Simulation summary

C16H16Cl2GaNO3 (P-1) was studied in r2SCAN with spin–orbit coupling, where its spin-splitting energy ΔE (VB) equals 0.00 meV, its valence-band spin-splitting coefficient α equals 0.00 eV Å, its conduction band spin-splitting energy equals 0.00 meV and its spin-splitting coefficient αCB equals 0.00 eV Å.
Within r2SCAN with spin–orbit coupling, CaGe5Br12 (C2/m) is found to have a spin-splitting energy ΔE (VB) of 0.00 meV, a valence-band spin-splitting coefficient α of 0.00 eV Å, a conduction band spin-splitting energy of 0.00 meV and a spin-splitting coefficient αCB of 0.00 eV Å.